First-principles data

formula  functional  nearest surface Ta distance from adsorbate Al [Å]  minimum Al-Al bond length between adsorbate and surface [Å]  nearest surface Al distance from adsorbate N [Å]  intramolecular Al–C bond length of the adsorbed species [Å]  intramolecular Al–N bond length of the adsorbed species [Å]  intramolecular C–N bond length of the adsorbed species [Å]
Al(N(CH<sub>3</sub>)<sub>2</sub>)(CH<sub>3</sub>)* on Al-terminated Al<sub>3</sub>Ta(110)  rev-vdW-DF2  2.72  2.81  2.01  1.98  1.99  1.48